{"formula": "CoPdGeSi", "sg": "Pmn2_1", "xc": "TPSS", "D(E) averaged from about 0.2 eV below to about 0.2 eV above EF [states/eV per atom]": 0.329}